DFT results

Within r²SCAN ΔSCF on HSE06 geometries, a Si atom (bonded to 4 O at 1.57 to 1.74 Å; 2.3 Å from the defect's centre; 2.3 Å into the amorphous SiO2 from the interface) at interstitial H (charge +1; 1.2 Å into the amorphous SiO2 from the interface) in a stack of SiO2 on Si(110) (remark: atoms' shifts narrowly missed their lab check; one small model of the interface; the frozen core made Si's shifts 12% too large in test molecules; includes this model's interface dipole) is found to have a binding-energy shift of the Si 2p photoemission line from its mean position in the defect-free Si interior of 4.91 eV.